Compound  Symmetry  System  Theory  Remark  Binding energy of a single interstitial Ag atom [eV]
BaTi6O13  P-1  interstitial Ag  DFT-r2SCAN  may include the filling of a band  -1.52
Cd3Zn2TeSe4  Imm2, No. 44  Ag interstitial  r²SCAN+rVV10  may include the filling of a band  -1.94